| Formula | Symmetry | Functional | VRH shear modulus G [GPa] | VRH Young's modulus [GPa] | Second-order elastic constant C11 [GPa] | Second-order elastic constant C12 [GPa] | Second-order elastic constant C13 [GPa] | Second-order elastic constant C33 [GPa] |
|---|---|---|---|---|---|---|---|---|
| ScInN2 | P3m1 | PET-MAD-S 1.6 (machine-learned potential) | 47.41 | 127.1 | 220.9 | 115.8 | 105.9 | 139.6 |